First-principles data

PBE+D3(BJ) predicts that substitutional bismuth on the tellurium site (Bi_Te) in Sn₂S₂SeTe in P3m1 (under -0.75% of biaxial strain in the (0001) plane (on the ordered crystal's own axes), 1 in 4) has a length of lattice vector a of 3.764 Å, a c of 12.56 Å, a ⟨dNN⟩ (dopant site, 3-fold coordination) of 2.978 Å and an atomic volume change ΔΩ/Ω0 of 2.510 %.
LDA gives HfZrTi₂O₈ in Pm a length of lattice vector a of 6.078 Å, a b of 3.813 Å, a c of 9.290 Å and a lattice angle β of the conventional cell of 90.02 °.
PBE predicts that Al substituting for Sn (site 2 of 2) in Sn2Si3Ge5 in Cm (1 in 6) has a length of lattice vector a of 7.098 Å, a b of 4.105 Å, a c of 17.07 Å, a ⟨dNN⟩ (dopant site, 4-fold coordination) of 2.475 Å and an atomic volume change ΔΩ/Ω0 of -1.802 %.
r2SCAN gives PdAu₄Cu₃Sn₄ in C2/m a length of lattice vector a of 5.807 Å, a b of 13.02 Å and a c of 5.823 Å.
r2SCAN gives B substituting for C in HfWCGe in R3m (1 in 7) a length of lattice vector a of 3.267 Å, a c of 19.04 Å, a ⟨dNN⟩ (dopant site, 6-fold coordination) of 2.234 Å and an atomic volume change ΔΩ/Ω0 of 0.504 %.
LDA predicts that InGa₂AlO₆ in R3 has a length of lattice vector a of 5.016 Å and a c of 13.43 Å.
PBEsol predicts that substitutional silicon on the phosphorus site (Si_P) in InAlPSb in Pmm2 (1 in 8) has a length of lattice vector a of 4.129 Å, a b of 4.287 Å, a c of 6.121 Å, a ⟨dNN⟩ (dopant site, 4-fold coordination) of 2.506 Å and an atomic volume change ΔΩ/Ω0 of 0.427 %.
PBE predicts that substitutional lead on the hafnium site (Pb_Hf) in HfWN₂ in P6̄m2 (1 in 9) has a length of lattice vector a of 2.952 Å, a c of 5.991 Å, a ⟨dNN⟩ (dopant site, 6-fold coordination) of 2.525 Å and an atomic volume change ΔΩ/Ω0 of 1.856 %.